Simulation summary

formula  space group  case  functional  remark  result
Ti₂CoAl  F4̄3m  -  PBEsol+SOC  -  density of states N(E) averaged over approximately E_F ± 0.2 eV 1.046 states/eV per atom; highest spin magnetic moment among all atomic sites 1.121 μB; largest magnitude of the atomic orbital moment μ_L 0.021 μB
Li₂InGaTe₄  I4̄2m  -  OFR2  -  hole eff. mass (directional harmonic avg.) 0.361 m₀
Ni2CuSn  I4/mmm  -2% biaxial strain in the (001) plane  LDA+SOC  -  density of states N(E) averaged over approximately E_F ± 0.2 eV 0.502 states/eV per atom; mean magnitude of the group velocity on the Fermi surface 5.524 10⁵ m/s
Li₂CaThTe₄  P2/m  -  r2SCAN  -  effective mass of electrons 0.56 m₀
InGa₄Sb₅  I4̄  -  PET-OMAD-S (machine-learned potential)  without LO-TO splitting  highest phonon wavenumber at q = 0 (without LO–TO splitting) 211 cm^-1
LuYO₃  P2/m  -  r2SCAN  -  effective mass of electrons 0.54 m₀
Au₂AgIn₂Sn  P4̄m2  (001) biaxial strain, ε = -0.75%  HSE12s  doubtful  E(ε) − E(0) 0.870 meV/atom
ScPdNiGa  F4̄3m  -  r2SCAN  -  K_0 144 GPa
MgHfZn  P4/nmm  -  HISS+SOC  -  volume 19.5 Å^3/atom
NaAg₂ScCl₆  R3̄  uniaxial strain ∥ [11̄00]: +2%, transverse dimensions constant  r2SCAN  -  E(ε) − E(0) 1.302 meV/atom; uniaxial tensile stress (negative in compression) 0.859 GPa
MoAsP  C2/m  -  revTPSS  doubtful: it includes the strain energy of another functional's geometry  heat of formation -0.38 eV per atom
TaZn₆Al  P4/mmm  -  r2SCAN+SOC  -  volume 14.7 Å^3/atom